Crystal, Space group, Case, Functional, Remark, Result
ordered Ga0.5Al0.5N, #31, "carbon replacing nitrogen (next to 1 Al and 3 Ga), substitution level 1/16", PBE, "doubtful: the moment doesn't fit the electron count, so bands are partly filled on this k-mesh", total spin moment ms of the cell 0.883 μB; largest local spin magnetic moment μ_spin 0.130 μB
In2GaAl3N6, #8, "neutral aluminum vacancy (site 2 of 3), 36-site supercell", LDA, -, total spin moment ms of the cell 3 μB; largest local spin magnetic moment μ_spin 0.617 μB
HfZrO4, Pban, "Y substituting for Zr, 1 in 4", PBEsol, -, total spin moment ms of the cell 0.979 μB; largest local spin magnetic moment μ_spin 0.064 μB
Cd2HgS2Se, #156, "neutral fluorine interstitial, 24-site supercell", PBE, doubtful, total spin moment ms of the cell 0.373 μB; largest local spin magnetic moment μ_spin 0.019 μB
Hf2S3Se, P3m1, "P substituting for S (site 3 of 3), 1 in 12", vdW-DF-cx, doubtful, total spin moment ms of the cell 0.185 μB; largest local spin magnetic moment μ_spin 0.044 μB
wurtzite AlN, P63mc, "neutral Al vacancy, 36-atom cell", PBE, doubtful, total spin moment ms of the cell 3.001 μB
CrOCl, -, "Ni substituting for Cr in a sheet, 1 in 8", PBEsol, doubtful, total spin moment ms of the cell 18 μB; largest local spin magnetic moment μ_spin 2.278 μB
ditantalum pentoxide, #55, "tungsten replacing tantalum, substitution level 1/8", r²SCAN, doubtful, total spin moment ms of the cell 0.999 μB; largest local spin magnetic moment μ_spin 0.497 μB
ordered Si0.875Ge0.125, #8, "indium replacing germanium, substitution level 1/4", WC, doubtful, total spin moment ms of the cell 0.000 μB; largest local spin magnetic moment μ_spin 0.000 μB
ordered Mg0.6Zn0.4O, #166, "neutral magnesium vacancy (site 2 of 2), 40-site supercell", PBEsol, -, total spin moment ms of the cell 2 μB; largest local spin magnetic moment μ_spin 0.198 μB
ordered Mg0.2Zn0.8O, #8, "neutral zinc vacancy (site 3 of 4), 30-site supercell", PBEsol, -, total spin moment ms of the cell 1.903 μB; largest local spin magnetic moment μ_spin 0.223 μB
Zn2InAl3O8, #1, "neutral aluminum vacancy (site 1 of 3), 28-site supercell", BLYP+D3, -, total spin moment ms of the cell 3 μB; largest local spin magnetic moment μ_spin 0.556 μB